crystal, case, theory, remark, result
the aqueous equilibrium [Ga(H2O)6]³⁺ + HS⁻ ⇌ [Ga(HS)(H2O)5]²⁺ + H2O, "ligand, in any protonation state: sulfide", PBE0-D3(BJ)/SMD//B3LYP-D4 with 12 explicit outer waters, the same calculation in ωB97M-V/SMD missed its lab check; the method's mean absolute error on like measurements is 2.2 log units, log10 K_assoc at T = 25 °C 5.3
aqueous complexation reaction [Ga(H2O)6]³⁺ + H2PO2⁻ = [Ga(H2PO2)(H2O)5]²⁺ + H2O, "ligand, in any protonation state: hypophosphite", ωB97M-V/SMD//B3LYP-D4 with no outer waters, this method missed its lab check; the method's mean absolute error on like measurements is 8.1 log units, log10 K_assoc at T = 25 °C 12.7; ΔG°_rxn(25 °C) -72.6 kJ mol⁻¹
the aqueous equilibrium [BiCl(H2O)7]²⁺ + Cl⁻ ⇌ [BiCl2(H2O)6]⁺ + H2O, -, ωB97M-V/C-PCM//B3LYP-D4 with no outer waters, the same calculation in ωB97M-V/SMD missed its lab check, log10 K_assoc at T = 25 °C 10.2
the aqueous equilibrium [Zn(H2O)6]²⁺ + S2O3²⁻ ⇌ [Zn(S2O3)(H2O)5] + H2O, "ligand, in any protonation state: thiosulfate", r2SCAN-D4/SMD//B3LYP-D4 with 12 explicit outer waters, the same calculation in ωB97M-V/SMD missed its lab check; the method's mean absolute error on like measurements is 1.9 log units, log10 K_assoc at T = 25 °C 4.0
the aqueous equilibrium [Fe(H2O)6]³⁺ + C4H5NO4²⁻ ⇌ [Fe(C4H5NO4)(H2O)3]⁺ + 3 H2O, "ligand, in any protonation state: iminodiacetate", PBE0-D3(BJ)/SMD//B3LYP-D4 with no outer waters, the same calculation in ωB97M-V/SMD missed its lab check; the method's mean absolute error on like measurements is 8.8 log units, log10 K_assoc at T = 25 °C 36.9
aqueous complex formation ([Cu(H2O)6]^2+ + C2H7NO = [Cu(C2H7NO)(H2O)4]^2+ + 2 H2O), "ligand, in any protonation state: ethanolamine", PBE0-D3(BJ)/SMD//B3LYP-D4 with no outer waters, the same calculation in ωB97M-V/SMD missed its lab check; the method's mean absolute error on like measurements is 8.8 log units, log10 K_assoc at T = 25 °C 11.0
reaction [Cr(H2O)6]³⁺ + C2H8N2 ⇌ [Cr(C2H8N2)(H2O)4]³⁺ + 2 H2O in aqueous solution, "ligand, in any protonation state: ethylenediamine", r2SCAN-D4/SMD//B3LYP-D4 with 12 explicit outer waters, the same calculation in ωB97M-V/SMD missed its lab check; the method's mean absolute error on like measurements is 1.9 log units; a structure keeps a stray imaginary mode, log10 K_assoc at T = 25 °C 10.1
reaction of [Zn(H2O)6]²⁺ with NCS⁻ in water to give [Zn(NCS)(H2O)5]⁺ and H2O, "ligand, in any protonation state: thiocyanate", r2SCAN-D4/SMD//B3LYP-D4 with 12 explicit outer waters, the same calculation in ωB97M-V/SMD missed its lab check; the method's mean absolute error on like measurements is 1.9 log units, log10 K_assoc at T = 25 °C 3.1
[Y(H2O)8]^3+ + NH2OH <=> [Y(NH2OH)(H2O)7]^3+ + H2O (aqueous), "ligand, in any protonation state: hydroxylamine", ωB97M-V/C-PCM//B3LYP-D4 with no outer waters, the same calculation in ωB97M-V/SMD missed its lab check, log10 K_assoc at T = 25 °C 0.9
complex formation step Cu(H2O)6²⁺ + Br⁻ ⇄ CuBr(H2O)4⁺ + 2 H2O in aqueous medium, -, LC-ωPBE-D3(BJ)/SMD//B3LYP-D4 with no outer waters, the same calculation in ωB97M-V/SMD missed its lab check; the method's mean absolute error on like measurements is 8.8 log units, log10 K_assoc at T = 25 °C 11.3
aqueous complex formation ([Mn(H2O)6]^2+ + C2H7NO = [Mn(C2H7NO)(H2O)4]^2+ + 2 H2O), "ligand, in any protonation state: ethanolamine", r2SCAN-D4/SMD//B3LYP-D4 with 12 explicit outer waters, the same calculation in ωB97M-V/SMD missed its lab check; the method's mean absolute error on like measurements is 1.9 log units; a structure keeps a stray imaginary mode, log10 K_assoc at T = 25 °C 2.8
the aqueous equilibrium [Cr(H2O)6]³⁺ + C6H4N3⁻ ⇌ [Cr(C6H5N3)(OH)(H2O)4]²⁺ + H2O, "ligand, in any protonation state: benzotriazole", r2SCAN-D4/SMD//B3LYP-D4 with no outer waters, the same calculation in ωB97M-V/SMD missed its lab check; the method's mean absolute error on like measurements is 8.8 log units, log10 K_assoc at T = 25 °C 18.7